F16 O16 P8 Tc1 Tl7 in C2/m; r²SCAN+rVV10; density 5.04 g/cm³; energy above competing phases 124 meV/atom; cohesive energy 4.52 eV/atom
Eu1 Li17 N1 O35 Ta18 in Cm; DFT-r2SCAN; density 9.67 g/cm³; energy above competing phases 52 meV/atom; cohesive energy 6.36 eV/atom
RaLaY4O8 in Pmn21; DFT-r2SCAN; shear modulus 64 GPa; Young's modulus 165 GPa
Ag1 Ge2 In1 O6 in C2/c; DFT-HSE06; calculated least direct gap 2.92 eV; calculated band gap with spin-orbit coupling 2.85 eV; density 5.91 g/cm³; energy above competing phases -4 meV/atom
Mo3 O6 Rb1 in P2₁/m; DFT-HSE06; calculated band gap 0.00 eV
La4Cu3Si3Br in P-6m2; DFT-r2SCAN; volume 23.4 Å³ per atom
Bi1 Nb2 S4 in C2; r²SCAN+rVV10; volume 21.7 Å³ per atom
B1 C1 Sc1 in P6₃/mmc; DFT-r2SCAN; net moment 0.00 μB per atom